InAl3As4 in P-43m, Ti on In's site, an ordered alloy, in the growth that favours it most, with chemical potentials relative to the elements of -1.36 eV for Ti and 0 eV for In / r2SCAN with HSE06 band edges (remark: not checked against measurements) / E_f(q = +1, EF = E_VBM) 0.74 eV / E_f(q = 0, EF = E_VBM) 1.66 eV / E_f(q = -1, EF = E_VBM) 3.32 eV / formation energy (EF = Eg/2) 1.66 eV